Computed values

At the r2SCAN meta-GGA level, interstitial O near the interface of amorphous HfO2 on amorphous In2O3 (2.4 Å into the amorphous HfO2 from interface 1, bonded to 1 Hf + 2 O at charge +2, bonded to 2 Hf + 2 In at charge -2) (remark: one site in one model; one charge is only metastable; the glass itself may hold the carrier; the defect moves or rebonds away from this site; its depth differs with its charge; the same calculation in HSE06 missed its lab check) shows a transition level above valence band of amorphous In2O3 (+2/+1) of -0.45 eV.